With G0W0 with spin-orbit coupling, we obtain for InNbO<sub>4</sub> (indium niobate) in No. 13 a calculated band gap E<sub>g</sub> of 5.06 eV. Calculations on AuCu3-type ScIn<sub>3</sub> with r2SCAN+rVV10 yield a calculated band gap E<sub>g</sub> of 0.00 eV.